Computed values

Compound	Space group	Case	lab value	Functional	Remark	Result
CuTi4Si4	C2/m, monoclinic	-	-	r2SCAN meta-GGA	-	D(E) averaged from about 0.2 eV below to about 0.2 eV above E_F 0.460 states/eV per atom
ZnTlLiSe2	C2/m, monoclinic	(010) slab, slab thickness = 8.3 Å	-	r2SCAN meta-GGA	-	surface energy per unit area 0.35 J/m2
MoCo3Si3Ge	P1	-	-	r2SCAN meta-GGA	-	mean atomic volume 12.1 Å³ per atom
ZrKTe2	R3m, rhombohedral	Sb dopant on a Te site (site 2 of 2), 1-in-14 replacement	-	OFR2	-	D(E) averaged from about 0.4 eV below to about 0.4 eV above E_F 0.546 states/eV per atom
TiSi7C8	P3m1	-	-	HSE06 hybrid DFT	-	computed widest gap in the density of states around E_F 1.506 eV; computed energy gap between occupied and unoccupied states 1.506 eV
ordered Ga0.5Al0.25In0.25Te0.375Se0.125S0.5	Cm, monoclinic	-	-	PET-OMat-S+D3(BJ) (machine-learned potential)	-	bulk modulus B_0 29 GPa
Sc2FeAl4Ge2	I4/mmm	-	-	TM	-	mean atomic volume 16.7 Å³ per atom
InAu5Y4	P4/mmm, tetragonal	(110) slab, slab thickness = 7.5 Å	-	HSE06 hybrid DFT	-	work function 3.41 eV
CuNi	I4_1/amd, tetragonal	(001) slab, slab thickness = 8.7 Å	-	r2SCAN meta-GGA	doubtful	work function 4.81 eV
NiRhBa2	R3m, rhombohedral	(11-20) slab, slab thickness = 8.5 Å	-	r2SCAN+rVV10	-	D(E) averaged from about 0.2 eV below to about 0.2 eV above E_F 0.786 states/eV per atom; spin polarization near E_F -13.62 %; max. atomic spin moment m_s 0.722 Bohr magnetons
8H-ZnS	-	F dopant on a S site (site 3 of 4), doped with 12.5% fluorine	undoped ZnS (8H, P63mc): band gap = 3.83 eV	GGA-PBEsol	-	computed widest gap in the density of states around E_F 0.482 eV; computed energy gap between occupied and unoccupied states 0.000 eV
SrTiO3	R-3c	Ba substituting for Sr, 1 in 8	undoped SrTiO3 (perovskite): band gap = 3.2 eV (approximate value)	DD-RSH-CAM+SOC	-	computed widest gap in the density of states around E_F 4.432 eV; computed energy gap between occupied and unoccupied states 4.432 eV
TiNbCo5Al	P4/mmm	neutral Nb-on-Ti antisite, 32-atom cell	-	GGA-PBEsol	-	D(E) averaged from about 0.4 eV below to about 0.4 eV above E_F 0.601 states/eV per atom; spin polarization near E_F -13.65 %; total spin moment per cell 2.061 Bohr magnetons; max. atomic spin moment m_s 0.331 Bohr magnetons
Au4Pd2Sr	I4/mmm, tetragonal	neutral vacancy on the Pd sublattice, cell size N_atoms = 28	-	BLYP	-	D(E) averaged from about 0.4 eV below to about 0.4 eV above E_F 0.312 states/eV per atom
CoSmSb2	P4/nmm, tetragonal	-	-	GGA-PBEsol	doubtful	D(E) averaged from about 0.2 eV below to about 0.2 eV above E_F 2.611 states/eV per atom; spin polarization near E_F 80.78 %
Pd6RhPtMn	Cm, monoclinic	-	-	DFT-LDA	not the ground state	net spin moment 0.45 μB per atom